Computed values

MACE-MPA-0 (machine-learned potential) gives Zr$_4$SnC$_2$Se in P$\bar{6}$m2 an elastic constant C44 of 94.42 GPa, a Poisson's ratio (Hill average) of 0.249, a longitudinal speed of sound in a polycrystal of 6.133 km/s, a transverse speed of sound in a polycrystal of 3.547 km/s and an elastic Debye temperature of 453.3 K.
PET-OMat-S (machine-learned potential) predicts that AgMg$_2$GaSe$_4$ in I$\bar{4}$2m has an elastic constant C44 of 22.27 GPa, a Poisson's ratio (Hill average) of 0.350, a longitudinal speed of sound in a polycrystal of 3.967 km/s, a transverse speed of sound in a polycrystal of 1.908 km/s and an elastic Debye temperature of 214.7 K.
MACE-MPA-0 (machine-learned potential) predicts that SrMgTe$_2$ in R$\bar{3}$m has an elastic constant C44 of 23.54 GPa, a Poisson's ratio (Hill average) of 0.279, a longitudinal speed of sound in a polycrystal of 3.708 km/s, a transverse speed of sound in a polycrystal of 2.053 km/s and an elastic Debye temperature of 215.2 K.
PET-OMat-S (machine-learned potential) predicts that Sr$_2$NiAuP$_2$ in P$\bar{6}$m2 has an elastic constant C44 of 33.58 GPa, a Poisson's ratio (Hill average) of 0.287, a longitudinal speed of sound in a polycrystal of 4.325 km/s, a transverse speed of sound in a polycrystal of 2.365 km/s and an elastic Debye temperature of 280.1 K.